| crystal | space group | functional | result |
|---|---|---|---|
| C2NbV | No. 166 | GGA-PBE | ρ 6.852 g/cm³; mean nearest-neighbor separation 2.154 Å; unit-cell edge length a 3.074 Å; c 29.83 Å; V-site bond length averaged over the 6 nearest neighbours 2.120 Å |
| lithium nickel oxide | No. 123 | CHGNet 0.3.0 (machine-learned potential) | wavenumber of the lowest-lying optical phonon at the Brillouin zone centre (negative if imaginary) -65.17 cm-1 |